F on O's site in amorphous Ga2O3, at an O site originally bonded to Ga at 1.82 Å, Ga at 1.91 Å, Ga at 1.95 Å, Fermi level at the conduction band minimum, against ½F2 and ½O2
functional: HSE06 hybrid DFT
remark: a learned potential made the glass; not checked against measurements; one site in one model
formation energy (charge +1): -0.13 eV

gas-phase reaction Se(SMe)2 → Se(SMe) + SMe
functional: PBE0-D3(BJ)
remark: not checked against measurements
bond dissociation enthalpy at 298 K: 206.1 kJ/mol
reaction entropy at 298 K and 1 bar: 169 J/(mol K)

polar orthorhombic (Pca21) ZrO2 with Al on 6.25% of the cation sites, Ga on 6.25% of the cation sites and compensating vacancies on 3.12% of the O sites, stress-free, one quasi-random Zr28Al2Ga2O62 cell, lowest unconstrained path found for polarization reversal in 32 formula units
functional: DFT (PBEsol)
remark: not checked against measurements; the polar phase is strongly distorted; the saddle is unconfirmed
switching barrier: 54.6 meV per formula unit

Li2IrIn [F-43m]
functional: DFT (PBEsol)
remark: not checked against measurements
Fermi surface area summed over both spins: 26.9 Å⁻²
mean Fermi velocity: 8.52 ×10⁵ m/s
density of states at the Fermi level: 0.306 states/(eV atom)

aqueous conversion of [Pb(NH3)3(H2O)2]²⁺ (roughly square pyramidal, singlet) to [Pb(NH3)3]²⁺ (trigonal pyramidal, singlet), liquid water as the balancing species
functional: PBE0-D3(BJ)/SMD//B3LYP-D4 with no outer waters
remark: not checked against measurements
standard Gibbs energy change at 25 °C: -9.5 kJ/mol

SiMe3(OMe) adsorbed on Si0.5Ge0.5(100)-(2×1), with one H on each dimer atom, coverage 0.82 per nm², intact
functional: RPA+rSE@PBEsol//r2SCAN+rVV10
remark: not checked against measurements; one random arrangement of the alloy
adsorption energy (negative if bound): -0.39 eV

N_O in amorphous In-Ga oxide (In:Ga = 3:1), at the oxygen site whose three bonds to indium measured 2.06, 2.07 and 2.10 Å before defect formation
functional: HSE06 (relaxed in HSE06)
remark: a learned potential made the glass; not checked against measurements, and a related check on crystals missed; one site in one model
effective correlation energy U: 0.70 eV

regular Hf-O bond near the interface of HfO2 on Si(001), 1.7 Å into the amorphous HfO2 from interface 1, the upper (001) face of Si against HfO2, total charge 0, reaction: among the atoms of Hf-O + H2, a step that breaks Si-O and H-H and forms Si-H, O-Hf and O-H
functional: HISS
remark: one path at one site in one model; a more direct path may be much lower; an end point may not be fully relaxed; more than one step, with one saddle converged; not checked against measurements
reverse barrier: 1.14 eV

adsorbate-free Rh (111) facet, F atom (bonded to C; one of 3 alike) of intact adsorbed CF3, adsorbate coverage of 1.01 per nm²
functional: r2SCAN ΔSCF on r2SCAN+rVV10 geometries
remark: its lab check passed, but had no case like this
core-level F 1s binding energy (from the Fermi level, calibrated to one measured line): 685.73 eV

amorphous In-Ga-Zn oxide (In:Ga:Zn = 3:1:1), Zn atom (neighbours O at 1.88, 1.95 and 1.97 Å; H at 1.68 Å; nearest metal Zn at 2.88 Å; 1.68 Å from the defect) at an O vacancy holding one H (charge -1; as H on metal; the missing O was bonded to 3 In; nearest metals In at 1.8 Å, In at 2.0 Å, In at 2.5 Å, Zn at 2.6 Å and In at 3.6 Å)
functional: LAK ΔSCF on r2SCAN geometries
remark: not checked against measurements; a learned potential made the glass; metals trap two of the electrons, and in HSE06 such forms are almost never as stable as charge +1; without the cell's charged background, about 0.2 eV higher per unit of positive charge
core-level Zn 2p binding-energy shift (relative to its element's mean in the defect-free film): -0.39 eV

aqueous hydrolysis of the Si-N bond of Si(NHSiH3)2(OH)-NHSiH3 (Si3N4 cluster model) assisted by ethylenediamine (EDA), 1 M etchant, 3 more waters treated explicitly, associative channel
functional: ωB97M-V/SMD//B3LYP-D4
remark: this method missed its lab check
Gibbs energy of the reactant complex relative to the separated reactants (25 °C): 14.1 kJ/mol
Gibbs energy of the first transition state relative to the separated reactants (Si-O forms, 25 °C): 59.9 kJ/mol
Gibbs energy of the first intermediate relative to the separated reactants (adduct, 25 °C): 55.3 kJ/mol
Gibbs energy of the second intermediate relative to the separated reactants (adduct, 25 °C): 44.2 kJ/mol
Gibbs energy of the third transition state relative to the separated reactants (H transfer, 25 °C): 63.4 kJ/mol
Gibbs energy of the third intermediate relative to the separated reactants (adduct, 25 °C): 28.7 kJ/mol

inward H diffusion at Cu(111), initial state: most stable surface site, final state: most stable subsurface site down to 2.15 Å, moving atom: the most weakly adsorbed of 5 H per cell (9.9 nm⁻²), others remain adsorbed
functional: r2SCAN+rVV10 on rescaled rev-vdW-DF2 geometries
remark: not checked against measurements; the saddle leads to a state with another adatom moved
overall barrier (without zero-point energy): 0.89 eV

a-Hf0.5Zr0.5O2 on a-SiO2, model's 2 Zr atoms bonded to eight O in the amorphous Hf0.5Zr0.5O2 in a stack
functional: PBEsol on HSE06 geometries
remark: atoms' shifts narrowly missed their lab check; one small model of the interface
mean initial-state Zr 3d binding-energy shift (relative to the mean line inside the amorphous Hf0.5Zr0.5O2): 0.50 eV
lowest initial-state Zr 3d binding-energy shift (relative to the mean line inside the amorphous Hf0.5Zr0.5O2): 0.37 eV
highest initial-state Zr 3d binding-energy shift (relative to the mean line inside the amorphous Hf0.5Zr0.5O2): 0.64 eV

diamond cubic elemental silicon [Fd-3m, cubic], Fe_{Si} center, charge 0, spin 2, about Cs symmetry, nucleus: Si with 4 Si at 2.35 to 2.36 Å, 5.94 Å from the atom with the most spin, mean of 2 alike
functional: DD-PBE0 on HSE06 geometries
net spin on the atom (in its Voronoi cell): 0.020 electrons

sphalerite-type Al0.75Sc0.25N with In occupying 12.5% of the cation sublattice, zero stress, one Al30Sc12In6N48 special quasirandom structure (SQS)
functional: r2SCAN meta-GGA
remark: not checked against measurements
energy relative to the wurtzite phase: 84.7 meV per formula unit

Cu on Ta's site in amorphous Ta4N, mean over sites
functional: r2SCAN meta-GGA
remark: a learned potential made the glass
Bader charge of Cu: -0.59 e
Bader volume of Cu: 15.1 Å³
magnetic moment of Cu: 0.0 μB
distance from Cu to its nearest atom: 2.39 Å

the reaction ring-C5* → CCCCC* on Ru(0001), ring-C5: a ring of bare carbon atoms
functional: rev-vdW-DF2
C-C distance in the transition state (breaking bond): 1.99 Å
magnitude of the transition state's imaginary frequency (rigid slab): 392 cm-1
net Bader charge on the adsorbate in the transition state: -1.53 e
zero-point correction to the forward barrier: -0.04 eV

polar orthorhombic (Pca2_1) Hf0.5Zr0.5O2, Y on 6.25% of cation sites, compensating O vacancies on 1.56% of O sites, uncompensated O vacancies on 1.56% of O sites, zero stress, one Hf15Zr15Y2O62 special quasirandom structure (SQS)
functional: r2SCAN+rVV10
effective coordination number of Y: 6.4
mean bond length of Y: 2.258 Å
effective coordination number of Hf: 6.6
mean bond length of Hf: 2.129 Å
effective coordination number of Zr: 6.4
mean bond length of Zr: 2.139 Å

MgO [Fm-3m], Mn on Mg's site, neutral, 5 unpaired electrons
functional: r2SCAN + T-matrix and Boltzmann transport
remark: this method missed its lab check; leaves out scattering by the defect's spin or reorientation
threshold defect concentration (lowering the lattice thermal conductivity at 300 K by 10%): 5.5e+19 cm⁻³

gaseous TeCl(OEt), name: chloro(ethoxo)tellurium
functional: ωB97M-V without VV10//ωB97X-D3(BJ)
dipole moment: 1.97 D

AlHCl2 on the Al/Ir-terminated (110) surface of IrAl
functional: rev-vdW-DF2
remark: a bond is so stretched that an adsorbate may be little more than its pieces
zero-point energy change on adsorption: 0.03 eV
net Bader charge on the adsorbate: 0.35 e
work function change on adsorption (one adsorbate per 1.02 nm²): 0.43 eV
highest harmonic wavenumber of the adsorbate: 1966 cm-1

the reaction Me-amd* + H2O2* → HMe-amd* + OOH* on Ni(111), HMe-amd: N,N'-dimethylacetamidine, Me-amd: N,N'-dimethylacetamidinate
functional: rev-vdW-DF2
remark: a reactant or product has no intact minimum
O-H distance in the transition state (breaking bond): 1.28 Å
N-H distance in the transition state (forming bond): 1.22 Å
magnitude of the transition state's imaginary frequency (rigid slab): 579 cm-1
net Bader charge on the adsorbate in the transition state: -0.49 e
zero-point correction to the forward barrier: -0.09 eV

gas-phase reaction Rh(C2H4)2(acac) → Rh(C2H4)(acac) + C2H4, acac: acetylacetonate
functional: ωB97M-V//PBE0-D3(BJ) in PySCF
remark: not checked against measurements
reaction enthalpy at 298 K: 162.9 kJ/mol

CH3CH2CH2CH3 on the Si-terminated (111) surface of C54-phase TiSi2
functional: rev-vdW-DF2
C-C bond length within the adsorbate: 1.53 Å

NiSi3Y [Cmmm, orthorhombic], crystal structure from r2SCAN, cell edges a, c, b in order of increasing length
functional: r2SCAN with spin–orbit coupling
ballistic conductance per area (across the (111) plane): 0.419 ×10¹⁵ S/m²

amorphous SiO2 with 1.4 free OH per nm², reaction Si* + 2 B(CH3)3(g) → [2 B in Si's place, with 2 CH3 adsorbed]* + Si(CH3)4(g) at a top Si atom (originally bonded to 4 O), 1.45 nm² cell
functional: ωB97M-V//r2SCAN+rVV10
remark: not checked against measurements; a state may be metastable; one patch of a glass that a learned potential made; the site is in a strained three-membered ring; the surface is metastable, as it has a lower form
reaction energy of the conversion: -2.45 eV

wurtzite gallium mononitride [P63mc, hexagonal], Ge_{Ga}-V_{Ga}, charge -2, atom: N with 1 Ge at 1.79 Å and 2 Ga at 1.88 Å, 1.8 Å from the defect
functional: r2SCAN meta-GGA
Bader charge of N (ground state): -1.58 e
change in the Bader charge of N (from the perfect crystal): 0.03 e

the gas-phase dissociative ionization e⁻ + GeHF3 → GeHF2 + F⁺ + 2 e⁻
functional: B2GP-PLYP-D3(BJ)//ωB97X-D3(BJ)
remark: not checked against measurements
thermochemical threshold energy at 0 K: 22.84 eV

planar-constrained hexagonal h-Al0.67Sc0.33N with 12.5% of the cations replaced by Gd, zero stress, one Al26Sc16Gd6N48 special quasirandom structure (SQS)
functional: r2SCAN+rVV10
remark: not checked against measurements
energy relative to the wurtzite phase: 112.5 meV per formula unit

wurtzite zinc monoxide, Al_{Zn}-Na_{Zn}, charge 0, atom: Na with 4 O at 2.16 to 2.23 Å, part of the defect
functional: r2SCAN ΔSCF
remark: such values missed their lab check, which had only other elements
core-level Na 1s binding-energy shift (relative to Na on Zn's site at charge -1): 0.57 eV
initial-state part of the Na 1s shift (relative to Na on Zn's site at charge -1): 0.55 eV
final-state (screening) part of the Na 1s shift (relative to Na on Zn's site at charge -1): 0.02 eV

I⁺ fragment ion production via e⁻ + GeH2I → GeH2 + I⁺ + 2e⁻ in the gas phase
functional: CCSD(T)//ωB97X-D3(BJ)
remark: not checked against measurements
thermochemical threshold energy at 0 K: 12.01 eV

gaseous Zr(CH2Ph)Cl3⁺, doublet, rearranged, cation of: (benzyl)trichlorozirconium
functional: ωB97X-D3(BJ)
Hirshfeld charge on the Zr atom: 0.58 e
Hirshfeld charge on each Cl atom: -0.12 e
Hirshfeld spin population on the Zr atom: 0.03
Hirshfeld spin population on each Cl atom: 0.01